First-principles data

We ran HSE06 on r2SCAN geometries on an O atom (bonded to 1 In and 2 Ga; to 2 In and 2 Ga without the defect; 3.82 Å from the defect) at interstitial H (charge -1; as a hydroxyl; nearest metals In at 2.4 Å, In at 2.6 Å, In at 2.7 Å, In at 2.8 Å and Ga at 3.1 Å) in amorphous In-Ga-O with In:Ga = 2:1 (remark: such values missed their lab check; a learned potential made the glass; metals trap two of the electrons, and in HSE06 such forms are almost never as stable as charge +1) and found that its nuclear quadrupole coupling constant C_Q of ¹⁷O is 5.06 MHz.
When an O atom (bonded to 3 In and 1 Zn; 2.45 Å from the defect) at interstitial H (charge -1; as H on metal; nearest metals Zn at 1.6 Å, In at 2.3 Å, In at 2.5 Å, Zn at 2.8 Å and In at 3.1 Å) in amorphous In-Zn oxide (In:Zn = 1:2) is calculated with HSE06 on r2SCAN geometries (remark: such values missed their lab check; a learned potential made the glass; the structure isn't a minimum in HSE06; usually not the lowest form at this charge; includes a lasting rearrangement of the glass), the nuclear quadrupole coupling constant C_Q of ¹⁷O is 1.92 MHz.
When an O atom (bonded to 1 In, 1 Ga and 2 Zn; 3.47 Å from the defect) at interstitial H (charge +1; as a hydroxyl; nearest metals Zn at 2.3 Å, In at 2.5 Å, Zn at 2.6 Å, Ga at 2.6 Å and Zn at 2.8 Å) in non-crystalline InGaZnO4 is calculated with r²SCAN (remark: such values missed their lab check; a learned potential made the glass), the nuclear quadrupole coupling constant C_Q of ¹⁷O is 3.73 MHz and the η (EFG) is 0.15.
When an O atom (bonded to 3 In; 2.75 Å from the defect) at an O vacancy holding two H (charge 0; as two H on metals; the missing O was bonded to 4 In; nearest metals In at 1.8 Å, In at 2.4 Å, In at 2.5 Å, In at 3.1 Å and In at 3.7 Å) in non-crystalline In2O3 is calculated with r²SCAN (remark: such values missed their lab check; a learned potential made the glass), the nuclear quadrupole coupling constant C_Q of ¹⁷O is 4.72 MHz and the η (EFG) is 0.68.
When an O atom (bonded to 3 Ga; 3.84 Å from the defect) at interstitial H (charge -1; as a hydroxyl; nearest metals Ga at 2.2 Å, Ga at 2.7 Å, Ga at 3.0 Å, Ga at 3.2 Å and Ga at 3.3 Å) in amorphous Ga2O3 is calculated with HSE06 on r2SCAN geometries (remark: such values missed their lab check; a learned potential made the glass; metals trap two of the electrons, and in HSE06 such forms are almost never as stable as charge +1; includes a lasting rearrangement of the glass), the nuclear quadrupole coupling constant C_Q of ¹⁷O is 6.60 MHz.
We ran LAK on r2SCAN geometries on an O atom (bonded to 1 In, 1 Ga and 1 Zn; 3.62 Å from the defect) at an O vacancy holding one H (charge +1; as H on metal; the missing O was bonded to 1 Ga and 2 Zn; nearest metals Ga at 1.8 Å, Zn at 1.9 Å, Zn at 2.3 Å, Zn at 2.6 Å and Ga at 3.3 Å) in amorphous phase of In-Ga-Zn-O with 1:3:6 cation stoichiometry (remark: such values missed their lab check; a learned potential made the glass) and found that its nuclear quadrupole coupling constant C_Q of ¹⁷O is 4.80 MHz.
We ran r²SCAN on an O atom (bonded to 3 In at 2.09 to 2.18 Å) in amorphous phase of In-Ga-Zn-O with 3:1:2 cation stoichiometry (quenched sample no. 5, free of defects) (remark: such values missed their lab check; a learned potential made the glass) and found that its nuclear quadrupole coupling constant C_Q of ¹⁷O is 3.34 MHz and its η (EFG) is 0.47.
We ran HSE06 on r2SCAN geometries on an O atom (bonded to 4 In; 3.29 Å from the defect) at interstitial H (charge +1; as a hydroxyl; nearest metals In at 2.5 Å, In at 2.6 Å, In at 2.8 Å, In at 2.9 Å and In at 2.9 Å) in amorphous In-Ga-O with In:Ga = 3:1 (remark: such values missed their lab check; a learned potential made the glass) and found that its nuclear quadrupole coupling constant C_Q of ¹⁷O is 3.42 MHz.
We ran LAK on r2SCAN geometries on an O atom (of a hydroxyl; neighbours In at 2.15 Å (which has 6 O), In at 2.24 Å (6 O), In at 2.39 Å (5 O); H at 0.981 Å; 0.98 Å from the defect) at interstitial H (charge +1; as a hydroxyl; nearest metals Ga at 2.6 Å, In at 2.6 Å, Ga at 2.7 Å, In at 2.8 Å and In at 3.0 Å) in amorphous In-Ga-Zn oxide (In:Ga:Zn = 2:3:1) (remark: such values missed their lab check; a learned potential made the glass) and found that its nuclear quadrupole coupling constant C_Q of ¹⁷O is -5.64 MHz and its η (EFG) is 0.04.
We ran HSE06 on r2SCAN geometries on an O atom (bonded to 2 In, 1 Ga and 1 Zn at 2.00 to 2.33 Å) in amorphous phase of In-Ga-Zn-O with 10:1:1 cation stoichiometry (quenched sample no. 1, free of defects) (remark: such values missed their lab check; a learned potential made the glass) and found that its nuclear quadrupole coupling constant C_Q of ¹⁷O is 4.46 MHz.
When an O atom (bonded to 3 In and 1 Ga at 1.91 to 2.44 Å) in amorphous In-Ga-O with In:Ga = 1:1 (quenched sample no. 1, free of defects) is calculated with r2SCAN with semicore states (remark: such values missed their lab check; a learned potential made the glass), the nuclear quadrupole coupling constant C_Q of ¹⁷O is -2.00 MHz.
When an O atom (bonded to 3 In and 1 Ga at 1.83 to 2.33 Å) in amorphous phase of In-Ga-Zn-O with 3:1:1 cation stoichiometry (quenched sample no. 4, free of defects) is calculated with HSE06 on r2SCAN geometries (remark: such values missed their lab check; a learned potential made the glass), the nuclear quadrupole coupling constant C_Q of ¹⁷O is -3.04 MHz.